{"formula": "neutral Ne atom interacting with a neutral Si atom in vacuum", "case": "lowest potential curve found, separated-atom asymptote set to zero", "xc": "scalar-relativistic Hartree-Fock", "remark": "not checked against measurements", "interaction energy at a separation of 2.4 Å [eV]": 0.258, "interaction energy at a separation of 2.6 Å [eV]": 0.139, "interaction energy at a separation of 2.8 Å [eV]": 0.073}
{"formula": "neutral Kr atom interacting with a neutral Sb atom in vacuum", "case": "lowest potential curve found, separated-atom asymptote set to zero", "xc": "scalar-relativistic LDA", "remark": "not checked against measurements", "interaction energy at a separation of 1.3 Å [eV]": 70.09, "interaction energy at a separation of 1.4 Å [eV]": 48.45, "interaction energy at a separation of 1.5 Å [eV]": 33.45, "interaction energy at a separation of 1.6 Å [eV]": 23.05, "interaction energy at a separation of 1.8 Å [eV]": 10.93, "interaction energy at a separation of 2 Å [eV]": 5.221}
{"formula": "an isolated pair of neutral Ba and Tl atoms", "case": "lowest electronic state found, relative to the separate atoms", "xc": "scalar-relativistic Hartree-Fock", "remark": "not checked against measurements; lacks spin-orbit coupling, which matters here", "interaction energy at a separation of 2 Å [eV]": 11.10, "interaction energy at a separation of 2.2 Å [eV]": 5.804, "interaction energy at a separation of 2.4 Å [eV]": 2.863, "interaction energy at a separation of 2.6 Å [eV]": 1.237, "interaction energy at a separation of 2.8 Å [eV]": 0.377}
{"formula": "an isolated pair of neutral O and Ta atoms", "case": "lowest electronic state found, relative to the separate atoms", "xc": "scalar-relativistic ωB97M-V", "remark": "not checked against measurements", "interaction energy at a separation of 0.2 Å [eV]": 9171.2, "interaction energy at a separation of 0.25 Å [eV]": 5603.4, "interaction energy at a separation of 0.3 Å [eV]": 3636.6, "interaction energy at a separation of 0.35 Å [eV]": 2427.0, "interaction energy at a separation of 0.4 Å [eV]": 1666.2, "interaction energy at a separation of 0.45 Å [eV]": 1179.3}
{"formula": "neutral La atom interacting with a neutral W atom in vacuum", "case": "lowest potential curve found, separated-atom asymptote set to zero", "xc": "scalar-relativistic r2SCAN", "remark": "not checked against measurements; r2SCAN's free La atom has a configuration that isn't the lowest in CCSD(T); lacks spin-orbit coupling, which matters here", "interaction energy at a separation of 1.8 Å [eV]": 3.311, "interaction energy at a separation of 2 Å [eV]": -1.699, "interaction energy at a separation of 2.2 Å [eV]": -2.963}
{"formula": "neutral S atom interacting with a neutral Ca atom in vacuum", "case": "lowest potential curve found, separated-atom asymptote set to zero", "xc": "scalar-relativistic Hartree-Fock", "remark": "not checked against measurements", "interaction energy at a separation of 1 Å [eV]": 86.22, "interaction energy at a separation of 1.1 Å [eV]": 56.65, "interaction energy at a separation of 1.2 Å [eV]": 38.53, "interaction energy at a separation of 1.3 Å [eV]": 26.59, "interaction energy at a separation of 1.4 Å [eV]": 18.65, "interaction energy at a separation of 1.5 Å [eV]": 13.09}
{"formula": "an isolated pair of neutral F and Os atoms", "case": "lowest electronic state found, relative to the separate atoms", "xc": "scalar-relativistic CCSD(T)", "remark": "not checked against measurements; lacks spin-orbit coupling, which matters here", "interaction energy at a separation of 1.4 Å [eV]": 2.509, "interaction energy at a separation of 1.5 Å [eV]": -1.015, "interaction energy at a separation of 1.6 Å [eV]": -2.874}
{"formula": "neutral Rb atom interacting with a neutral Rh atom in vacuum", "case": "lowest potential curve found, separated-atom asymptote set to zero", "xc": "scalar-relativistic Hartree-Fock", "remark": "not checked against measurements", "interaction energy at a separation of 2.2 Å [eV]": 2.294}
{"formula": "neutral W atom interacting with a neutral Re atom in vacuum", "case": "lowest potential curve found, separated-atom asymptote set to zero", "xc": "scalar-relativistic PBE0", "remark": "not checked against measurements; lacks spin-orbit coupling, which matters here", "interaction energy at a separation of 1.8 Å [eV]": -1.027, "interaction energy at a separation of 2 Å [eV]": -3.032}
{"formula": "an isolated pair of neutral N and Cd atoms", "case": "lowest electronic state found, relative to the separate atoms", "xc": "scalar-relativistic PBE0", "remark": "not checked against measurements", "interaction energy at a separation of 0.15 Å [eV]": 10997.5, "interaction energy at a separation of 0.2 Å [eV]": 6427.1, "interaction energy at a separation of 0.25 Å [eV]": 4004.8, "interaction energy at a separation of 0.3 Å [eV]": 2617.1, "interaction energy at a separation of 0.35 Å [eV]": 1793.3, "interaction energy at a separation of 0.4 Å [eV]": 1282.1}
{"formula": "neutral Te atom interacting with a neutral Hg atom in vacuum", "case": "lowest potential curve found, separated-atom asymptote set to zero", "xc": "scalar-relativistic LDA", "remark": "not checked against measurements", "interaction energy at a separation of 2.6 Å [eV]": -0.873}
{"formula": "neutral Hf atom interacting with a neutral W atom in vacuum", "case": "lowest potential curve found, separated-atom asymptote set to zero", "xc": "scalar-relativistic ωB97M-V", "remark": "not checked against measurements; lacks spin-orbit coupling, which matters here", "interaction energy at a separation of 1.1 Å [eV]": 153.2, "interaction energy at a separation of 1.2 Å [eV]": 92.14, "interaction energy at a separation of 1.3 Å [eV]": 55.05, "interaction energy at a separation of 1.4 Å [eV]": 32.27, "interaction energy at a separation of 1.5 Å [eV]": 18.38, "interaction energy at a separation of 1.6 Å [eV]": 10.13}
{"formula": "neutral Li atom interacting with a neutral Cr atom in vacuum", "case": "lowest potential curve found, separated-atom asymptote set to zero", "xc": "scalar-relativistic ωB97M-V", "remark": "not checked against measurements", "interaction energy at a separation of 0.3 Å [eV]": 700.5, "interaction energy at a separation of 0.35 Å [eV]": 477.5, "interaction energy at a separation of 0.4 Å [eV]": 336.9, "interaction energy at a separation of 0.45 Å [eV]": 245.5, "interaction energy at a separation of 0.5 Å [eV]": 184.1, "interaction energy at a separation of 0.6 Å [eV]": 110.1}
{"formula": "an isolated pair of neutral Sb and La atoms", "case": "lowest electronic state found, relative to the separate atoms", "xc": "scalar-relativistic r2SCAN", "remark": "not checked against measurements", "interaction energy at a separation of 0.35 Å [eV]": 10249.8, "interaction energy at a separation of 0.4 Å [eV]": 7135.0, "interaction energy at a separation of 0.45 Å [eV]": 5102.3, "interaction energy at a separation of 0.5 Å [eV]": 3734.1, "interaction energy at a separation of 0.6 Å [eV]": 2047.2, "interaction energy at a separation of 0.7 Å [eV]": 1224.7}
{"formula": "neutral Kr atom interacting with a neutral Rh atom in vacuum", "case": "lowest potential curve found, separated-atom asymptote set to zero", "xc": "scalar-relativistic CCSD(T)", "remark": "not checked against measurements", "interaction energy at a separation of 1.8 Å [eV]": 5.108, "interaction energy at a separation of 2 Å [eV]": 1.773, "interaction energy at a separation of 2.4 Å [eV]": 0.067, "interaction energy at a separation of 2.8 Å [eV]": 0.096, "interaction energy at a separation of 3 Å [eV]": 0.032}
{"formula": "an isolated pair of neutral Li and Cs atoms", "case": "lowest electronic state found, relative to the separate atoms", "xc": "scalar-relativistic r2SCAN", "remark": "not checked against measurements", "interaction energy at a separation of 0.1 Å [eV]": 10933.1, "interaction energy at a separation of 0.125 Å [eV]": 7569.1, "interaction energy at a separation of 0.15 Å [eV]": 5541.5, "interaction energy at a separation of 0.2 Å [eV]": 3282.9, "interaction energy at a separation of 0.25 Å [eV]": 2079.1, "interaction energy at a separation of 0.3 Å [eV]": 1381.7}